Relaxed structures from a DFT study of Ti(HCl)Cp(NH)Cl2 adsorbed on N/Ti-terminated TiN(100)

They can include metastable forms and reference structures, such as a clean host or a free molecule. Learned potentials proposed many of the starting structures, and made any amorphous part.

A slab (C5Cl3H7N61Ti61), relaxed in rev-vdW-DF2 with the first 60 atoms held:
137
Lattice="12.3329 0 0 -5.8037 10.882 0 0 0 25" pbc="T T F"
N 0.01 0 6
Ti 7.627 0.363 6
N 2.912 0.726 6
Ti 10.529 1.088 6
N 5.814 1.451 6
Ti 1.098 1.814 6
N 8.716 2.176 6
Ti 4 2.539 6
N -0.715 2.902 6
Ti 6.902 3.265 6
N 2.186 3.627 6
Ti 9.804 3.99 6
N 5.088 4.353 6
Ti 0.373 4.715 6
N 7.99 5.078 6
Ti 3.275 5.441 6
N -1.441 5.804 6
Ti 6.177 6.167 6
N 1.461 6.529 6
Ti -3.255 6.892 6
N 4.363 7.255 6
Ti -0.353 7.617 6
N 7.265 7.98 6
Ti 2.549 8.343 6
N -2.166 8.706 6
Ti 5.451 9.068 6
N 0.736 9.431 6
Ti -3.98 9.794 6
N 3.637 10.156 6
Ti -1.078 10.519 6
Ti 0.01 0 8.115
N 7.627 0.363 8.115
Ti 2.912 0.726 8.115
N 10.529 1.088 8.115
Ti 5.814 1.451 8.115
N 1.098 1.814 8.115
Ti 8.716 2.176 8.115
N 4 2.539 8.115
Ti -0.715 2.902 8.115
N 6.902 3.265 8.115
Ti 2.186 3.627 8.115
N 9.804 3.99 8.115
Ti 5.088 4.353 8.115
N 0.373 4.715 8.115
Ti 7.99 5.078 8.115
N 3.275 5.441 8.115
Ti -1.441 5.804 8.115
N 6.177 6.167 8.115
Ti 1.461 6.529 8.115
N -3.255 6.892 8.115
Ti 4.363 7.255 8.115
N -0.353 7.617 8.115
Ti 7.265 7.98 8.115
N 2.549 8.343 8.115
Ti -2.166 8.706 8.115
N 5.451 9.068 8.115
Ti 0.736 9.431 8.115
N -3.98 9.794 8.115
Ti 3.637 10.156 8.115
N -1.078 10.519 8.115
Ti 7.63 0.36 10.223
N 2.913 0.735 10.246
Ti 10.532 1.083 10.21
N 5.811 1.452 10.244
Ti 1.111 1.833 10.233
N 8.718 2.176 10.239
Ti 3.991 2.56 10.232
N -0.711 2.903 10.242
Ti 6.891 3.273 10.223
Ti 9.811 3.987 10.214
Ti 0.398 4.722 10.227
N 7.991 5.081 10.241
N -1.44 5.803 10.239
Ti 6.145 6.164 10.226
Ti -3.261 6.895 10.216
Ti -0.341 7.608 10.213
N 7.26 7.978 10.245
Ti 2.564 8.315 10.218
N -2.167 8.702 10.239
Ti 5.436 9.036 10.225
N 0.739 9.427 10.241
Ti -3.981 9.802 10.224
N 3.638 10.148 10.244
Ti -1.086 10.523 10.223
N -5.798 10.877 10.246
N 2.193 3.639 10.269
N 5.082 4.352 10.256
Ti 3.283 5.453 10.28
N 1.465 6.528 10.251
N 4.36 7.249 10.265
Ti 12.328 0.003 12.233
Ti 2.869 0.643 12.232
Ti 5.892 1.398 12.228
Ti 8.731 2.182 12.229
Ti -0.739 2.888 12.236
Ti 8.025 5.078 12.231
Ti -1.437 5.798 12.231
Ti 7.263 7.977 12.236
Ti -2.163 8.687 12.23
Ti 0.729 9.42 12.23
Ti 3.63 10.159 12.235
N 6.929 3.252 12.344
Ti 5.178 4.426 12.318
N 6.209 6.176 12.345
Ti 1.438 6.567 12.337
N -0.376 7.629 12.341
N 2.54 8.364 12.332
N 7.635 0.357 12.401
N 10.531 1.084 12.385
N 1.088 1.799 12.369
Ti 2.079 3.68 12.35
N 9.805 3.988 12.388
N 0.344 4.716 12.353
N 3.276 5.441 12.414
N -3.252 6.891 12.384
N 5.454 9.081 12.372
N -3.989 9.783 12.401
N -1.079 10.512 12.387
N 4.021 2.493 12.487
Ti 4.342 7.264 12.474
H 3.951 2.636 13.516
N 4.335 7.245 14.534
Cl 5.367 4.302 14.826
Cl 1.265 6.743 14.827
Cl 2.193 3.643 14.884
H 4.807 8.059 14.939
Ti 3.505 5.859 15.417
H 5.684 7.107 17.109
H 3.268 8.339 17.108
C 4.719 6.639 17.286
C 3.456 7.284 17.288
H 5.269 4.49 17.546
C 4.503 5.258 17.519
C 2.464 6.295 17.525
H 1.393 6.462 17.554
C 3.11 5.044 17.661
H 2.621 4.084 17.794

A slab (C5Cl3H7N61Ti61), relaxed in rev-vdW-DF2 with the first 60 atoms held:
137
Lattice="12.3329 0 0 -5.8037 10.882 0 0 0 25" pbc="T T F"
N 0.01 0 6
Ti 7.627 0.363 6
N 2.912 0.726 6
Ti 10.529 1.088 6
N 5.814 1.451 6
Ti 1.098 1.814 6
N 8.716 2.176 6
Ti 4 2.539 6
N -0.715 2.902 6
Ti 6.902 3.265 6
N 2.186 3.627 6
Ti 9.804 3.99 6
N 5.088 4.353 6
Ti 0.373 4.715 6
N 7.99 5.078 6
Ti 3.275 5.441 6
N -1.441 5.804 6
Ti 6.177 6.167 6
N 1.461 6.529 6
Ti -3.255 6.892 6
N 4.363 7.255 6
Ti -0.353 7.617 6
N 7.265 7.98 6
Ti 2.549 8.343 6
N -2.166 8.706 6
Ti 5.451 9.068 6
N 0.736 9.431 6
Ti -3.98 9.794 6
N 3.637 10.156 6
Ti -1.078 10.519 6
Ti 0.01 0 8.115
N 7.627 0.363 8.115
Ti 2.912 0.726 8.115
N 10.529 1.088 8.115
Ti 5.814 1.451 8.115
N 1.098 1.814 8.115
Ti 8.716 2.176 8.115
N 4 2.539 8.115
Ti -0.715 2.902 8.115
N 6.902 3.265 8.115
Ti 2.186 3.627 8.115
N 9.804 3.99 8.115
Ti 5.088 4.353 8.115
N 0.373 4.715 8.115
Ti 7.99 5.078 8.115
N 3.275 5.441 8.115
Ti -1.441 5.804 8.115
N 6.177 6.167 8.115
Ti 1.461 6.529 8.115
N -3.255 6.892 8.115
Ti 4.363 7.255 8.115
N -0.353 7.617 8.115
Ti 7.265 7.98 8.115
N 2.549 8.343 8.115
Ti -2.166 8.706 8.115
N 5.451 9.068 8.115
Ti 0.736 9.431 8.115
N -3.98 9.794 8.115
Ti 3.637 10.156 8.115
N -1.078 10.519 8.115
Ti 7.654 0.373 10.23
N 2.91 0.727 10.243
N 5.816 1.449 10.246
Ti 1.079 1.812 10.233
Ti 3.994 2.541 10.221
Ti 6.922 3.252 10.227
N 2.182 3.626 10.247
Ti 9.805 3.962 10.23
N 5.089 4.351 10.244
Ti 0.365 4.7 10.23
N 7.993 5.077 10.245
Ti 3.268 5.445 10.217
N -1.441 5.796 10.246
Ti 6.171 6.168 10.218
N 1.46 6.531 10.247
Ti -3.249 6.89 10.219
N 4.363 7.259 10.247
Ti -0.348 7.615 10.218
N 7.263 7.981 10.243
Ti 2.562 8.36 10.23
N -2.163 8.703 10.242
Ti 5.442 9.088 10.234
N 0.742 9.435 10.248
Ti -3.98 9.795 10.218
Ti -1.076 10.516 10.222
N 0.005 0.003 10.254
Ti 10.51 1.097 10.276
N 8.715 2.177 10.262
N -0.719 2.895 10.257
N 3.642 10.162 10.259
Ti 2.916 0.724 12.238
Ti 5.807 1.447 12.235
Ti 2.188 3.626 12.239
Ti 5.082 4.357 12.232
Ti 7.992 5.085 12.233
Ti -1.438 5.808 12.237
Ti 1.463 6.528 12.237
Ti 4.366 7.256 12.24
Ti 7.266 7.973 12.231
Ti -2.162 8.703 12.233
Ti 0.735 9.428 12.239
N 7.61 0.353 12.347
Ti -0.718 2.903 12.321
N 6.872 3.282 12.345
N 9.804 4.011 12.349
N -3.964 9.779 12.345
Ti 3.641 10.158 12.337
Ti -5.774 10.871 12.28
N 10.54 1.086 12.398
N 1.116 1.812 12.364
Ti 8.699 2.18 12.409
N 3.999 2.54 12.391
N 0.378 4.724 12.378
N 3.274 5.442 12.389
N 6.176 6.166 12.389
N -3.252 6.891 12.391
N -0.35 7.616 12.389
N 2.545 8.334 12.375
N 5.47 9.052 12.366
N -1.077 10.516 12.392
N 8.358 2.389 14.537
H 7.517 2.959 14.661
Cl 3.765 10.191 14.929
Cl -0.761 2.831 14.981
H 0.325 1.179 15.22
Cl -4.941 10.833 15.173
Ti 9.556 1.589 15.582
H 6.947 2.077 17.054
H 8.821 4.017 17.238
C 7.993 1.936 17.312
C 8.977 2.955 17.413
H 2.345 10.6 17.533
C 8.623 0.694 17.574
C 9.995 0.942 17.846
C 10.21 2.337 17.753
H -1.17 2.844 17.877
H 10.754 0.186 18.036

A slab (C5Cl3H7N61Ti61), relaxed in rev-vdW-DF2 with the first 60 atoms held:
137
Lattice="12.3329 0 0 -5.8037 10.882 0 0 0 25" pbc="T T F"
N 0.01 0 6
Ti 7.627 0.363 6
N 2.912 0.726 6
Ti 10.529 1.088 6
N 5.814 1.451 6
Ti 1.098 1.814 6
N 8.716 2.176 6
Ti 4 2.539 6
N -0.715 2.902 6
Ti 6.902 3.265 6
N 2.186 3.627 6
Ti 9.804 3.99 6
N 5.088 4.353 6
Ti 0.373 4.715 6
N 7.99 5.078 6
Ti 3.275 5.441 6
N -1.441 5.804 6
Ti 6.177 6.167 6
N 1.461 6.529 6
Ti -3.255 6.892 6
N 4.363 7.255 6
Ti -0.353 7.617 6
N 7.265 7.98 6
Ti 2.549 8.343 6
N -2.166 8.706 6
Ti 5.451 9.068 6
N 0.736 9.431 6
Ti -3.98 9.794 6
N 3.637 10.156 6
Ti -1.078 10.519 6
Ti 0.01 0 8.115
N 7.627 0.363 8.115
Ti 2.912 0.726 8.115
N 10.529 1.088 8.115
Ti 5.814 1.451 8.115
N 1.098 1.814 8.115
Ti 8.716 2.176 8.115
N 4 2.539 8.115
Ti -0.715 2.902 8.115
N 6.902 3.265 8.115
Ti 2.186 3.627 8.115
N 9.804 3.99 8.115
Ti 5.088 4.353 8.115
N 0.373 4.715 8.115
Ti 7.99 5.078 8.115
N 3.275 5.441 8.115
Ti -1.441 5.804 8.115
N 6.177 6.167 8.115
Ti 1.461 6.529 8.115
N -3.255 6.892 8.115
Ti 4.363 7.255 8.115
N -0.353 7.617 8.115
Ti 7.265 7.98 8.115
N 2.549 8.343 8.115
Ti -2.166 8.706 8.115
N 5.451 9.068 8.115
Ti 0.736 9.431 8.115
N -3.98 9.794 8.115
Ti 3.637 10.156 8.115
N -1.078 10.519 8.115
N 0.011 0.006 10.245
Ti 7.631 0.364 10.213
N 2.909 0.725 10.248
Ti 10.539 1.11 10.228
N 5.813 1.451 10.241
Ti 1.092 1.841 10.233
N 8.719 2.182 10.244
Ti 3.988 2.546 10.221
Ti 6.91 3.269 10.225
Ti 9.826 4 10.23
N 5.088 4.356 10.249
Ti 3.243 5.434 10.228
Ti 6.18 6.169 10.227
Ti -3.244 6.887 10.206
N 4.359 7.251 10.248
Ti -0.35 7.59 10.223
N 7.263 7.981 10.241
Ti 2.526 8.309 10.233
Ti 5.449 9.07 10.215
N 0.732 9.428 10.246
Ti -3.982 9.789 10.225
N 3.634 10.152 10.248
Ti -1.082 10.51 10.226
N -0.709 2.915 10.272
N 2.18 3.631 10.267
N 7.994 5.078 10.253
N -1.43 5.797 10.257
N 1.456 6.524 10.264
N -2.165 8.703 10.253
Ti 0.378 4.729 10.42
Ti 2.915 0.703 12.239
Ti 5.812 1.45 12.233
Ti 8.695 2.176 12.235
Ti 5.116 4.357 12.237
N -3.276 6.902 12.246
Ti 4.373 7.254 12.238
Ti 7.267 7.977 12.246
Ti 0.726 9.449 12.234
Ti 3.636 10.156 12.232
Ti -5.79 10.869 12.235
N 1.098 1.789 12.349
N 4.027 2.523 12.345
N 9.788 3.982 12.328
Ti 7.99 5.096 12.284
N 3.306 5.445 12.331
N -0.361 7.646 12.295
Ti -2.189 8.7 12.287
N 7.625 0.364 12.381
N 10.513 1.064 12.357
Ti -0.761 2.852 12.372
N 6.903 3.263 12.397
Ti 2.255 3.584 12.372
Ti -1.508 5.84 12.379
N 6.169 6.17 12.383
N 2.562 8.371 12.386
N 5.449 9.069 12.385
N -3.989 9.797 12.379
N -1.078 10.518 12.399
N 0.37 4.724 12.486
Ti 1.468 6.589 12.491
Ti 0.382 4.892 14.456
N 1.302 6.487 14.501
C -1.834 6.093 14.767
Cl -0.956 2.822 14.949
Cl 2.346 3.517 14.855
C 9.142 5.558 14.914
C -2 7.547 14.873
H 8.921 4.497 15.039
C 8.246 6.614 15.049
C -3.351 7.844 15.027
H -1.165 8.241 14.976
H 7.17 6.52 15.199
H 1.758 7.093 15.189
H -3.774 8.839 15.164
H -1.133 5.7 15.547
H -0.165 3.614 17.029
Cl 0.335 4.734 17.482
